DFT results

| Compound | Symmetry | Case | Method | Remark | Result |
|---|---|---|---|---|---|
| the reaction Ru(chd)(CO)3* + O* → Ru(chd)(CO)2* + CO2* on Ru(0001) precovered with 7.5 O per nm² | - | 1.59 nm² cell, chd: 1,3-cyclohexadiene | harmonic transition-state theory on optB88-vdW//rev-vdW-DF2 | the same calculation in rev-vdW-DF2 missed its lab check on clean surfaces' barriers; the barrier may be too low, as DFT didn't follow the whole path; DFT didn't follow the whole path; may be too fast, as any rise to the separated fragments isn't counted | log10 of the forward rate constant in s⁻¹ at 200 °C, per site at unit coverages -8.0; log10 of the forward rate constant in s⁻¹ at 300 °C, per site at unit coverages -4.3; log10 of the forward rate constant in s⁻¹ at 400 °C, per site at unit coverages -1.6 |
| gaseous CoH(OSi(OH)(OSiH3)2)Cp(CO) | - | - | ωB97X-D3(BJ) | - | electric dipole magnitude 4.97 D |
| the asymmetric 19.1° tilt grain boundary about [111], (-1 5 -4)/(-1 2 -1) in fcc Cu | - | - | RPBE | not checked against measurements; a lower structure may exist; sensitive to the k-points; may depend on the cell's size | grain boundary energy (γgb) 0.74 J/m2 |
| a-InGaZnO (In:Ga:Zn = 4:2:3) | - | O atom (bonded to 1 In and 2 Ga; 3.31 Å from the defect) at interstitial H (charge -1; as H on metal; nearest metals In at 1.9 Å, In at 1.9 Å, Ga at 2.8 Å, Ga at 2.9 Å and In at 3.2 Å) | DFT (r2SCAN) | such values missed their lab check; a learned potential made the glass; usually not the lowest form at this charge | NQCC C_Q for ¹⁷O 4.24 MHz; electric field gradient asymmetry parameter 0.42 |
| HF-assisted hydrolysis of the Si–Cl bond in SiCl(OH)2-Cl in aqueous solution | - | 3 additional explicit H₂O, etchant at 1 mol L⁻¹, associative reaction path | ωB97M-V/SMD//B3LYP-D4 | this method missed its lab check; the change with temperature is unreliable | activation free energy at 80 °C (largest rise from the reactants or any earlier minimum) 55.7 kJ mol⁻¹; base-10 logarithm of the per-bond Eyring rate in s⁻¹ at 80 °C and an etchant concentration of 1 mol L⁻¹ 4.6 |
| amorphous In-Ga-Zn oxide (In:Ga:Zn = 2:2:1) | - | In atom (bonded to 6 O; 4.00 Å from the defect) at interstitial H (charge -1; as a hydroxyl; nearest metals Zn at 2.4 Å, In at 2.7 Å, In at 2.8 Å, Ga at 2.9 Å and In at 3.1 Å) | DFT (r2SCAN) | not checked against measurements; a learned potential made the glass; metals trap two of the electrons, and in HSE06 such forms are almost never as stable as charge +1; without the cell's charged background, about 0.2 eV higher per unit of positive charge; with the core hole its sign may differ | In 1s binding energy shift in the initial-state approximation, relative to the In mean in the pristine film 0.15 eV; In 1s binding energy shift in the initial-state approximation, relative to the same atom without the defect -0.19 eV |
| co-substituted layered hexagonal GaN (no buckling allowed) with Zn at a cation fraction of 8.33% and O at an anion fraction of 8.33% | - | fully relaxed, single Ga44Zn4N44O4 SQS | DFT (r2SCAN) | not checked against measurements | energy difference from the wurtzite phase, E − E_wurtzite 447.0 meV per formula unit |
| cyclo[CCCH2CH2CHCCH2CH] adsorbed on Ir(211) | - | - | RPBE//rev-vdW-DF2 | the same calculation in rev-vdW-DF2 missed its lab check | E_form using CH4 gas and H2 gas as references 8.81 eV |
| amorphous Ru46W28N26 with one Ru atom replaced by Ir | - | averaged over sites | PBEsol on r²SCAN geometries | not checked against measurements; a learned potential made the glass; some hops end in hardly any well; only 2 sites gave a value; sites were chosen for an easy hop of the host's atom | Em (hop into adjacent Ru vacancy) 0.82 eV; vacancy-hop activation energy relative to Ru self-diffusion (migration barrier difference minus binding energy) -0.09 eV |
| t-Hf0.5Zr0.5O2:Ba (P42/nmc) with 3.12% Ba on the cation sublattice and 1.56% charge-compensating V_O on the O sublattice | - | in-plane lattice fixed to the polar phase's (111) plane at +3% biaxial strain, most stable orientation of this phase, one Zr16Hf15BaO63 special quasirandom structure | r²SCAN+rVV10 | this method missed its lab check; the tetragonal cell is distorted, and is tetragonal only on average | average low-frequency dielectric constant at constant strain 30.0; strain-clamped static relative permittivity normal to the film, c axis at about 55° to the normal 24.6; smallest principal value of εr^S (static) 24.3; intermediate principal clamped static permittivity ε^S 26.6; highest principal component of the static clamped-strain permittivity 39.1 |
| the reaction SiH2F2* → SiHF2* + H* on Si-terminated CoSi2(111) | - | - | rev-vdW-DF2 | this method missed its lab check; the saddle is mainly another motion than the bond's breaking | forward activation barrier from the adsorbed reactant 0.38 eV; transition-state energy referenced to the vapour-phase reactant 0.16 eV |
| HfO2 with molybdenum on 6.25% of its cation sites and charge-compensating vacancies on 3.12% of its cation sites, in the polar orthorhombic Pca2_1 phase | - | fully relaxed, single Hf29Mo2O64 SQS | hybrid DFT (HSE06) | not checked against measurements | unit-cell parameter a 5.269 Å; b-axis length 5.017 Å; unit-cell edge c 5.053 Å |
| the gas-phase reaction TiCp(OMe)3 + NH3 → Ti(NH2)(OMe)3 + CpH | - | - | ωB97M-V//PBE0-D3(BJ) | not checked against measurements | reaction enthalpy at 298 K 63.2 kJ mol⁻¹; reaction free energy at 298 K and 1 bar 49 kJ mol⁻¹; reaction free energy at 500 K and 1 bar 40 kJ mol⁻¹; reaction free energy at 700 K and 1 bar 31 kJ mol⁻¹ |
| polar orthorhombic (Pca21) ZrO2 with Ce on 6.25% of the cation sites | - | (111) film, +3% biaxial strain, one Zr30Ce2O64 SQS | r²SCAN+rVV10 | - | average effective coordination number of Ce 6.6; average bond length of Ce 2.278 Å; average effective coordination number of Zr 6.4; average bond length of Zr 2.153 Å; average effective coordination number of O 3.2; average bond length of O 2.160 Å |
| gas-phase dissociation HfF4(OMe2)⁻ → HfF3(OMe2)⁻ + F | - | - | ωB97M-V//ωB97X-D3(BJ) | not checked against measurements; the ion is at best metastable; a dipole-bound anion wouldn't show in this basis | fragmentation energy at 0 K 6.10 eV |
| GaAl7N8 | Cm | Cr on Ga's site, an ordered alloy, in the growth that favours it most, with chemical potentials relative to the elements of -0.46 eV for Cr and -0.01 eV for Ga | r²SCAN with HSE06 band edges | not checked against measurements | energy of formation for net charge +2 with the electron chemical potential at the VBM -1.60 eV; energy of formation for net charge +1 with the electron chemical potential at the VBM -1.05 eV; energy of formation for net charge 0 with the electron chemical potential at the VBM 1.77 eV; energy of formation for net charge -1 with the electron chemical potential at the VBM 5.63 eV; energy of formation for net charge -2 with the electron chemical potential at the VBM 10.68 eV; energy of defect formation with the Fermi level at the gap centre 1.56 eV |